| Compound | Symmetry | System | Method | Remark | Result |
|---|---|---|---|---|---|
| GaP (F-43m) with C on 1.56% of the P sites (3.9×10²⁰ cm⁻³) | - | periodic array of neutral dopants, at the undoped r2SCAN lattice | DFT (r2SCAN) | the same calculation in HSE06 missed its lab check | spin-orbit correction to the optical mass of the rigid-band host at equal hole concentration 7 % |
| diamond cubic Si | Fd$\bar{3}$m | substitutional S atom, charge +1, spin 1/2, about Td symmetry, nucleus: Si with 3 Si at 2.34 Å and 1 S at 2.44 Å, with the most spin, mean of 4 alike | r²SCAN on HSE06 geometries | the isotropic part lacks core polarization | ²⁹Si isotropic hf coupling (A$_{xx}$ + A$_{yy}$ + A$_{zz}$)/3 -36.5 MHz; A$_{dip}$(²⁹Si) (A∥ = A$_{iso}$ + 2A_dip) -12.1 MHz |
| H_i in amorphous Ga$_2$O$_3$ | - | E$_F$ at the CBM, referenced to ½H$_2$ | DFT (r2SCAN) | a learned potential made the glass; the activation energy is too high, to judge by measurements | standard deviation over samples of the minimum E$_{form}$ plus long-range migration barrier, charge state +1 0.12 eV |
| Sb2 Te3 | - | knocked-on antimony atom, tetradymite structure, 6-fold coordinated by Te, 140-atom supercell at 0 K, r2SCAN+rVV10 lattice constants, recoil ~3° from [0001] and 53° from a bond direction, impact parameter 2.2 Å with the Te atom 4.8 Å ahead | r²SCAN molecular dynamics | not checked against measurements; an atom ends near the limit at which its site counts as vacant | minimum recoil energy to create a vacancy–interstitial pair of either the recoiling atom or another atom 4.19 eV |
| Cu diffusion along the Σ13 (510)[001] symmetric tilt grain boundary in fcc Al | - | - | DFT (r2SCAN) | this method missed its lab check | E$_m$(Cu_Al–V_Al) along [001] 0.87 eV; E$_m$(Cu_Al–V_Al) along [1$\bar{5}$0] 1.44 eV; migration energy of the Cu interstitial or interstitialcy along [001] 0.39 eV |
| amorphous indium gallium zinc oxide with an atomic ratio of In:Ga:Zn = 1:4:1 | - | O atom (bonded to 2 Ga and 1 Zn at 1.83 to 1.95 Å), quenched, defect-free, sample ID 6 | r²SCAN with semicore states | such values missed their lab check; a learned potential made the glass | ¹⁷O quadrupole coupling constant (C_Q) 5.18 MHz |
| zinc-blende ZnS | F-43m | vacancy of S next to interstitial H, charge -1, atom: S with 4 Zn at 2.31 to 2.69 Å, 3.6 Å from the defect | DFT (r2SCAN) | the vacancy's electrons may be shared out unevenly | ground-state partial charge on sulfur from Bader analysis -0.94 e; defect-induced change in the Bader charge on sulfur 0.00 e |
| interstitial O near the interface of amorphous La2O3 on amorphous SiO2 | - | 5.3 Å into the amorphous La2O3 from interface 1, bonded to 3 La + 1 O at charge +2, bonded to 4 La at charge -2 | TASK | one site in one model; the same calculation in HSE06 missed its lab check | effective U for charge state +1 -1.09 eV |
| bond-breaking step that turns adsorbed HCO into adsorbed CO plus hydrogen adatom on Al/Ru-terminated RuAl(110) | - | - | r²SCAN+rVV10//rev-vdW-DF2 | not checked against measurements; the slab's lower magnetic state isn't used | reaction energy with each species adsorbed separately -0.91 eV |
| V_O near the a-Al$_2$O$_3$/1L-MoS$_2$ interface | - | interface 1, 6.2 Å into a-Al$_2$O$_3$, site CN = 3 (Al), ε$_F$ at VBM of ML-MoS$_2$, μ set by the O$_2$ molecule | HSE06+D3(BJ) | one site in one model; a nearby site is lower; a lower state of another sort isn't counted; includes a wider rearrangement of the stack; not converged with the cell's size; a lower structure may be missing; not checked against measurements | formation energy for a defect charge of +2 1.16 eV |
| Pt(PF$_3$)$_3$···CH$_3$CH$_2$I precursor complex on the gas-phase oxidative-addition pathway to Pt(C$_2$H$_5$)I(PF$_3$)$_3$ | - | S = 0 | ωB97X-D3(BJ) | - | S − S(separated reactants) at 298 K and 1 bar -165.8 J/(mol K); Σq_Hirshfeld (atoms of reactant 1) -0.17 e |
| Ru-on-Ru(10$\bar{1}$1) thermal ALD (precursor: Ru(ethylbenzene)(1,3-butadiene), reactant: H$_2$O) | - | doses: 10 Pa for 2 s then 100 Pa for 10 s, with 5 s purges, PhEt: ethylbenzene | a mean-field microkinetic model on rev-vdW-DF2 (worse than guessing on published processes) | this model missed its lab check; the precursor already loosens a ligand as it lands; the model has no sink for the precursor's carbon, so any that stays limits growth; rests on which adsorbates are assumed to crowd each other; the precursor may go on decomposing, so the real window may end far lower; the film may be impure; by-products leave only because the model's crowding weakens their binding | lower limit of the ALD temperature window (scanned from 50 to 400 °C) 275 °C |
| β-Si$_3$N$_4$ (0001) facet functionalized with OH at 6.0/nm² and NH at 6.0/nm² | - | C atom (bonded to 2 H, C and Al; C-C 1.53 Å, C-Al 2.00 Å) of intact adsorbed AlEt3, adsorbed at an areal density of 0.67/nm² | r²SCAN ΔSCF on r²SCAN+rVV10 geometries | its lab check passed, but had no case like this; the surface is metastable, as it has a lower form | C 1s binding energy (referenced to the vacuum level of the adsorbate-free surface, calibrated to one measured line) 288.63 eV |
| MgF2(110) | - | ligand transfer F* + Sn(acac)2 → acac* + SnF(acac), which hands acac to a top Mg atom (originally bonded to 5 F), 1.58 nm² cell | rev-vdW-DF2//r²SCAN+rVV10 | r2SCAN+rVV10 missed its lab check on barriers; a lower path may exist; crowded by its periodic images; the saddle may be that of another motion | ΔE‡ from an intermediate 0.84 eV; ΔE$_{TS}$ (relative to the separated reactants) -0.57 eV; reverse activation barrier relative to an intermediate 0.37 eV |
| Mo diffusion along the Si-terminated 3C-SiC(111)/Ir(111) coincidence interface | - | 4:3 coincidence cell, rotation angle 30°, SiC strained by 1.9% and 1.9% | DFT (PBEsol) | the same calculation in r2SCAN missed its lab check; an idealized interface | E$_m$(Mo_Ir–V_Ir) along [$\bar{1}$01] 3.17 eV; E$_m$(Mo_Ir–V_Ir) along [1$\bar{2}$1] 3.17 eV |
| one hydrogen atom incorporated substitutionally on the titanium sublattice 4.2 Å beneath the C49-TiSi$_2$(021) surface terminated by silicon | - | axes a < c < b, H sits at the side of the vacancy, whose formation is included | r²SCAN+rVV10 on rescaled rev-vdW-DF2 geometries | the same calculation in rev-vdW-DF2 missed its lab check on pure metals; the real surface would probably be partly covered by its own adatoms | substitution energy of H for Ti, H from gaseous ½ H$_2$, Ti returned to solid Ti 4.02 eV; impurity segregation energy, E(this site) − E(same site type 4.5 Å deep) 0.07 eV |
| Al2 Au1 | Fm$\bar{3}$m | vacancy-mediated migration of Rh, replacing aluminum, with an aluminum-site vacancy as its partner | optB86b-vdW on r²SCAN geometries | not checked against measurements | vacancy–solute binding energy, positive for attraction 1.17 eV |
| gas-phase ligand exchange Mo((CH3)3CN)2Cl2 + Al(CH3)3 → Mo((CH3)3CN)2(CH3)Cl + Al(CH3)2Cl | - | - | ωB97X-D3(BJ) | - | ΔS$_r$(T = 298 K, P = 1 bar) 7.3 J/(mol K); zero-point energy correction to the reaction enthalpy 3.0 kJ/mol |
| ordered Hf$_{0.5}$Zr$_{0.5}$O$_2$ | Pc | W–Al defect pair (W$_\text{Hf}$–Al$_\text{Zr}$), polar orthorhombic phase, Hf and Zr in alternate (001) planes, charge 0, spin 1/2, about C1 symmetry, nucleus: Zr with 7 O at 2.03 to 2.31 Å, 3.45 Å from the atom with the most spin | PBEsol on HSE06 geometries | not checked against measurements | C$_Q$(⁹¹Zr) 19.9 MHz |
| amorphous Ga-Zn oxide (Ga:Zn = 1:5) | - | O atom (bonded to 2 Ga and 2 Zn; to 2 Ga and 1 Zn without the defect; 3.11 Å from the defect) at interstitial H (charge +1; as a hydroxyl; nearest metals Zn at 2.5 Å, Zn at 2.5 Å, Ga at 2.7 Å, Zn at 2.9 Å and Zn at 3.3 Å) | LAK on r²SCAN geometries | such values missed their lab check; a learned potential made the glass | ¹⁷O quadrupole coupling constant (C_Q) -3.48 MHz |
| chlorinated rutile TiO2(110), with 2.6 terminal Cl and 2.6 bridging Cl per nm² | - | etch step *TiCl2 + HCl(g) → *TiCl2-Cl + H (on 1 O), where Cl is shared with Ti (HCl splitting its H-Cl bond), at a site where one Ti atom starts bonded to O at 1.83, O at 1.84, O at 1.96, O at 2.01, Cl at 2.47, Cl at 2.50 Å, 1.15 nm² cell | rev-vdW-DF2//r²SCAN+rVV10 | not checked against measurements; includes the strain of a crowded layer; sensitive to the slab's thickness | pre-reaction adsorption energy, negative for a bound state -0.56 eV |
| otherwise H-terminated Si(001)-(2×1) | - | reaction Ga(CH3)2* + H* → GaCH3* + CH4(g) (elimination from an adsorbed fragment; the group's CH3 leaves with the other site's H) at neighbouring atoms of two dimers in one row (Ge-Ga(CH3)2 and Ge-H), 2.36 nm² supercell | HSE06-D3(BJ)//r²SCAN+rVV10 | its k-points omit Γ, so the gap may be too wide | lowest unoccupied eigenvalue of the final-state slab (E$_{vac}$ = 0, any gas-phase product removed) -3.06 eV |
| SiH$_3$CH$_3$* → SiH$_2$CH$_3$* + H* on Ni/Si-terminated NiSi(111) with 1.9 Cp/nm² preadsorbed | - | surface cell area 1.54 nm² | harmonic transition-state theory on rev-vdW-DF2 | this method missed its lab check on clean surfaces' barriers; any barrier to entering the layer is left out | log10 of the unblocked reaction probability per gas-surface encounter at 300 °C (no blocking by the layer) -2.3 |
| InGaZnO4 (R3m) with Ti on 4% of the In sites (4.9×10²⁰ cm⁻³) | - | crystal with Ga and Zn in separate layers, periodic array of neutral dopants, at the undoped r2SCAN lattice, no spin-orbit coupling | DFT (r2SCAN) | the same calculation in HSE06 missed its lab check | calculated E$_g$(doped) − E$_g$(undoped), taken between host-like band edges 0.012 eV |
| the gas-phase ion-pair formation e⁻ + Hf(OMe)4(PMe3) → Hf(OMe)4⁻ + PMe3⁺ + e⁻ | - | - | r²SCAN-D4//ωB97X-D3(BJ) | not checked against measurements | reaction threshold energy from thermochemistry at 0 K 8.63 eV |
| La$_2$O$_3$(0001) (hexagonal), starting from the bare surface, with 0.8 O per square nanometre exchanged for 2 Br apiece | - | 1.20 nm² surface cell | r²SCAN+rVV10 | from a provisional projection | mean ICOHP per Br–La bond, added Br with 3 La neighbours -1.94 eV; ⟨ICOBI⟩(Br–La), added Br, CN_La = 3 0.34 |
| non-crystalline Ga-Zn oxide of metal composition Ga:Zn = 2:1 | - | Zn atom (neighbours O at 1.89, 1.96, 1.98 and 2.05 Å; nearest metal Ga at 2.98 Å; 2.34 Å from the defect) at interstitial H (charge +1; as a hydroxyl; nearest metals Zn at 2.3 Å, Ga at 2.4 Å, Zn at 2.5 Å, Ga at 2.7 Å and Ga at 3.2 Å) | r²SCAN ΔSCF | not checked against measurements; a learned potential made the glass; includes a lasting rearrangement of the glass; without the cell's charged background, about 0.2 eV higher per unit of positive charge | ΔBE(Zn 2p) relative to the Zn mean in the defect-free film 0.19 eV |
| cyclo[C(CH$_3$)N(CH$_3$)SiHN(CH$_3$)]* → cyclo[C(CH$_3$)N(CH$_3$)SiN(CH$_3$)]* + H* on Ni(111) | - | - | rev-vdW-DF2 | this method missed its lab check; the barrier may be far too high, as the top wasn't joined to the reactant; no saddle, as the path falls straight to the products | activation energy along the proposed path, from the adsorbed reactant 0.31 eV |
| ZrSiO4 | I41/amd | vacancy of O next to interstitial H, charge -3, C1 symmetry, local vibrational mode: the 3rd highest of 3, in a phonon gap | RPBE at r²SCAN's lattice | its lab check passed, but had no case like this; may lie within the host's longitudinal optical band | mode frequency (harmonic) 700 cm^-1 |
| Au | Fm$\bar{3}$m | isolated 1.19 nm thick (111) slab, 5-atomic-layer slab, ordered H adsorption on the top side at a coverage of 6.8 × 10¹⁴ atoms/cm² | RPBE on rescaled r²SCAN geometries | - | Fermi-level DOS normalized per conductor atom 0.304 states/(eV atom) |
| H$_3$O⁺-assisted cleavage of the Si–N bond of Si(NH$_2$)$_2$(OH)-N(SiH$_3$)$_2$ (a Si3N4 model cluster) by H$_3$PO$_4$ in water | - | 3 additional explicit water molecules, 1 M preassociated etchant, associative pathway | ωB97M-V/C-PCM//B3LYP-D4 | this method missed its lab check | free energy of the H-transfer transition state TS4 relative to the isolated reactants at 25 °C -22.8 kJ/mol; G$_{rel}$ of the 4th intermediate (adduct, 25 °C, separated reactants as reference) -69.0 kJ/mol; ΔG(TS5, Si-N breaking) at 25 °C relative to separated reactants -51.3 kJ/mol; product-complex free energy at 25 °C, referenced to the free reactants -108.1 kJ/mol |
| an O vacancy holding two H in amorphous In-Ga-Zn oxide (In:Ga:Zn = 3:1:2) | - | mean over sites | DD-PBE0 + transition-state theory with r²SCAN prefactors | a learned potential made the glass; not checked against measurements | base-10 logarithm of the transition-state-theory rate (per second) of the lowest-barrier H hop between metal neighbors, q = 0, 100 °C 3.8; base-10 logarithm of the transition-state-theory rate (per second) of the lowest-barrier H hop between metal neighbors, q = 0, 250 °C 6.2; base-10 logarithm of the transition-state-theory rate (per second) of the lowest-barrier H hop between metal neighbors, q = 0, 400 °C 7.5 |